Simulation summary

| Crystal | Functional | Smallest bond length between B of the adsorbate and Si of the surface [Å] | Smallest bond length between B of the adsorbate and Ni of the surface [Å] | Smallest bond length between O of the adsorbate and Si of the surface [Å] | B–O bond length in the adsorbate [Å] |
|---|---|---|---|---|---|
| BO/NiSi(111) with mixed Ni/Si termination | rev-vdW-DF2 | 2.12 | 2.23 | 1.71 | 1.42 |